{"formula": "YZr2F11(112)", "sg": "Ibam, orthorhombic", "case": "terminated by half a layer of F, with F beneath", "xc": "r2SCAN", "position of filled surface states above the valence band edge [eV]": 1.17, "unoccupied surface-state position below the conduction band edge [eV]": 0.31, "direction-averaged surface stress (tensile positive) [N/m]": -0.7}
{"formula": "BaMo3O10", "sg": "P21/c", "case": "neutral Mo vacancy, site 4e at 0.28 0.14 0.6, Mo-rich", "xc": "r2SCAN", "E_f [eV]": 11.05}